Al20AsN19 (#6) / r2SCAN / enthalpy of formation -1.49 eV atom⁻¹
rhodium tungsten oxide Rh2WO6 (#162), (10-12) slab / PBEsol / WF 5.50 eV
Ta2In5La5Sr4O24 (-131) surface (#2) / r2SCAN / ionization potential (IP) 5.70 eV
Mg2Be2Te3Se (C2) / r²SCAN+rVV10 / average volume per atom 25.7 Å3/atom
Sr8B7O2N11S4 (#5) / r²SCAN+rVV10 / average volume per atom 16.5 Å3/atom
Ru4ThK2Si2P2 (#139) / r²SCAN+rVV10 / net magnetization 0.00 Bohr magnetons per atom
Cu2B2O5 (#2) / r²SCAN+U+rVV10 / crystal density 4.39 g cm⁻³ / formation energy with respect to competing phases 90 meV per atom
CdMgSr3Sb2Te2 (#160) / r²SCAN+rVV10 / average volume per atom 33.2 Å3/atom